{"formula": "a-InGaZnO4 at a low density of 4.75 g/cm³", "case": "O atom (bonded to 2 In and 1 Ga; to 3 In and 1 Ga without the defect; 2.60 Å from the defect) at an O vacancy (charge +2; the missing O was bonded to 1 In, 1 Ga and 1 Zn; nearest metals Ga at 2.1 Å, In at 2.5 Å, Zn at 2.5 Å, In at 3.3 Å and Ga at 3.4 Å)", "xc": "HSE06 on r²SCAN geometries", "remark": "such values missed their lab check; a learned potential made the glass", "quadrupole coupling C_Q of ¹⁷O [MHz]": 5.77}